Q: What does MACE-MPA-0 (machine-learned potential) give for AlGa₃Sb₂As₂ (Amm2, No. 38)?
A: The longitudinal wave velocity of the polycrystalline aggregate is 4.298 km s⁻¹, the aggregate shear-wave velocity V_S is 2.386 km s⁻¹ and the θ_D^el is 265.0 K.

Task: estimate the PET-OMAD-S (machine-learned potential) result for L12 PbPd₃.
Answer: longitudinal wave velocity of the polycrystalline aggregate 3.983 km s⁻¹, aggregate shear-wave velocity V_S 1.958 km s⁻¹ and θ_D^el 257.3 K

Q: What does PBEsol give for Ni₅CoNb₂ (C222, No. 21)?
A: The longitudinal wave velocity of the polycrystalline aggregate is 6.267 km s⁻¹, the aggregate shear-wave velocity V_S is 3.240 km s⁻¹ and the θ_D^el is 473.3 K.

Q: What does PBEsol give for Tb₂LaK₃S₆ (C2/m, No. 12)?
A: The longitudinal wave velocity of the polycrystalline aggregate is 4.411 km s⁻¹, the aggregate shear-wave velocity V_S is 2.561 km s⁻¹ and the θ_D^el is 284.7 K.

Q: What does PBEsol give for Bi₂In₂CoAg (F222, No. 22)?
A: The longitudinal wave velocity of the polycrystalline aggregate is 3.218 km s⁻¹, the aggregate shear-wave velocity V_S is 1.534 km s⁻¹ and the θ_D^el is 184.3 K.

Task: estimate the MACE-MPA-0 (machine-learned potential) result for Ir₇Nb (Fm3̄m, No. 225).
Answer: longitudinal wave velocity of the polycrystalline aggregate 5.706 km s⁻¹, aggregate shear-wave velocity V_S 3.128 km s⁻¹ and θ_D^el 423.1 K

Task: estimate the SevenNet-l3i5 (machine-learned potential) result for Cs2AgPbF6 (Fm-3m).
Answer: longitudinal wave velocity of the polycrystalline aggregate 3.327 km s⁻¹, aggregate shear-wave velocity V_S 1.432 km s⁻¹ and θ_D^el 175.3 K

Q: What does HSE06 give for Mg2Zn4Se3S2Te (P1)?
A: The longitudinal wave velocity of the polycrystalline aggregate is 4.587 km s⁻¹, the aggregate shear-wave velocity V_S is 2.368 km s⁻¹ and the θ_D^el is 273.8 K.

Task: estimate the LDA result for Cs3AuO (Pm-3m).
Answer: longitudinal wave velocity of the polycrystalline aggregate 2.216 km s⁻¹, aggregate shear-wave velocity V_S 1.042 km s⁻¹ and θ_D^el 106.9 K

Task: estimate the PBEsol result for HfGe₅N₈ (F4̄3m, No. 216).
Answer: longitudinal wave velocity of the polycrystalline aggregate 7.151 km s⁻¹, aggregate shear-wave velocity V_S 3.939 km s⁻¹ and θ_D^el 595.5 K

Q: What does PBEsol give for Al₃P₂As (Pmm2, No. 25)?
A: The longitudinal wave velocity of the polycrystalline aggregate is 7.020 km s⁻¹, the aggregate shear-wave velocity V_S is 3.918 km s⁻¹ and the θ_D^el is 469.1 K.

Experimentally, Nb0.5Mo0.5 (alloy, bcc, Im-3m) has a Debye temperature of 380 K (calorimetric).
Task: estimate the r²SCAN result for MoNb (Imma, No. 74).
Answer: longitudinal wave velocity of the polycrystalline aggregate 5.941 km s⁻¹, aggregate shear-wave velocity V_S 2.933 km s⁻¹ and θ_D^el 383.4 K

Q: What does PET-OMat-S (machine-learned potential) give for AlAg₇ (Fm3̄m, No. 225)?
A: The longitudinal wave velocity of the polycrystalline aggregate is 3.661 km s⁻¹, the aggregate shear-wave velocity V_S is 1.646 km s⁻¹ and the θ_D^el is 213.0 K.

Q: What does PBEsol give for AlGaIn₅AsSb₆ (Cm, No. 8)?
A: The longitudinal wave velocity of the polycrystalline aggregate is 3.760 km s⁻¹, the aggregate shear-wave velocity V_S is 2.065 km s⁻¹ and the θ_D^el is 216.3 K.

Q: What does PBEsol give for BAl₃P₂As₂ (Pmm2, No. 25)?
A: The longitudinal wave velocity of the polycrystalline aggregate is 6.899 km s⁻¹, the aggregate shear-wave velocity V_S is 3.890 km s⁻¹ and the θ_D^el is 481.3 K.

Q: What does PBEsol give for Co₅V (Cmmm, No. 65) (remark: doubtful)?
A: The longitudinal wave velocity of the polycrystalline aggregate is 6.643 km s⁻¹, the aggregate shear-wave velocity V_S is 3.712 km s⁻¹ and the θ_D^el is 562.1 K.

Q: What does MACE-MPA-0 (machine-learned potential) give for V6PtIn (Pm-3)?
A: The longitudinal wave velocity of the polycrystalline aggregate is 5.248 km s⁻¹, the aggregate shear-wave velocity V_S is 2.623 km s⁻¹ and the θ_D^el is 358.1 K.

Task: estimate the PET-OMat-S (machine-learned potential) result for Sn₂Si₈GeC (Cm, No. 8).
Answer: longitudinal wave velocity of the polycrystalline aggregate 6.373 km s⁻¹, aggregate shear-wave velocity V_S 3.729 km s⁻¹ and θ_D^el 446.4 K

Q: What does PBEsol give for TiZr₂Zn₃N₆ (P31m, No. 157)?
A: The longitudinal wave velocity of the polycrystalline aggregate is 6.989 km s⁻¹, the aggregate shear-wave velocity V_S is 3.627 km s⁻¹ and the θ_D^el is 534.5 K.

Task: estimate the PET-MAD-S 1.6 (machine-learned potential) result for RuNbP (F4̄3m, No. 216).
Answer: longitudinal wave velocity of the polycrystalline aggregate 6.121 km s⁻¹, aggregate shear-wave velocity V_S 3.135 km s⁻¹ and θ_D^el 406.6 K

Q: What does PET-OMAD-S (machine-learned potential) give for SrBaAgBi (F-43m)?
A: The longitudinal wave velocity of the polycrystalline aggregate is 2.852 km s⁻¹, the aggregate shear-wave velocity V_S is 1.608 km s⁻¹ and the θ_D^el is 165.3 K.

Task: estimate the PBEsol result for AuLaSi (Pmmm, No. 47).
Answer: longitudinal wave velocity of the polycrystalline aggregate 4.179 km s⁻¹, aggregate shear-wave velocity V_S 2.255 km s⁻¹ and θ_D^el 265.5 K

Q: What does PBEsol give for V₂SiGe (P2₁, No. 4)?
A: The longitudinal wave velocity of the polycrystalline aggregate is 6.938 km s⁻¹, the aggregate shear-wave velocity V_S is 3.790 km s⁻¹ and the θ_D^el is 529.2 K.

Q: What does r²SCAN give for SnSi₅C₆ (Pmm2, No. 25)?
A: The longitudinal wave velocity of the polycrystalline aggregate is 10.39 km s⁻¹, the aggregate shear-wave velocity V_S is 6.546 km s⁻¹ and the θ_D^el is 960.2 K.

Task: estimate the HSE06 result for Pt₃CoSi₈ (Pm3̄m, No. 221).
Answer: longitudinal wave velocity of the polycrystalline aggregate 5.370 km s⁻¹, aggregate shear-wave velocity V_S 2.218 km s⁻¹ and θ_D^el 303.7 K

Task: estimate the PBEsol result for Mo₃WTa₂ (Amm2, No. 38).
Answer: longitudinal wave velocity of the polycrystalline aggregate 5.351 km s⁻¹, aggregate shear-wave velocity V_S 2.786 km s⁻¹ and θ_D^el 367.8 K

Q: What does PBEsol give for Al₃PAsSb (Imm2, No. 44)?
A: The longitudinal wave velocity of the polycrystalline aggregate is 5.754 km s⁻¹, the aggregate shear-wave velocity V_S is 3.209 km s⁻¹ and the θ_D^el is 369.3 K.

Q: What does PBEsol give for TlCaSbBr₃Cl₃ (P1, No. 1)?
A: The longitudinal wave velocity of the polycrystalline aggregate is 2.389 km s⁻¹, the aggregate shear-wave velocity V_S is 1.156 km s⁻¹ and the θ_D^el is 119.8 K.

Q: What does PBEsol give for Zr₃Ru₄Ge (Im3̄m, No. 229)?
A: The longitudinal wave velocity of the polycrystalline aggregate is 5.806 km s⁻¹, the aggregate shear-wave velocity V_S is 3.046 km s⁻¹ and the θ_D^el is 403.4 K.

Q: What does PBEsol give for Ta2GeSi3 (Cm)?
A: The longitudinal wave velocity of the polycrystalline aggregate is 6.255 km s⁻¹, the aggregate shear-wave velocity V_S is 3.886 km s⁻¹ and the θ_D^el is 519.8 K.

Task: estimate the PBEsol result for Y₆Ge₃SeS₂ (C2/m, No. 12).
Answer: longitudinal wave velocity of the polycrystalline aggregate 5.005 km s⁻¹, aggregate shear-wave velocity V_S 2.842 km s⁻¹ and θ_D^el 330.6 K

Task: estimate the PBEsol result for Pb3SiGe8 (P1).
Answer: longitudinal wave velocity of the polycrystalline aggregate 3.812 km s⁻¹, aggregate shear-wave velocity V_S 2.162 km s⁻¹ and θ_D^el 239.9 K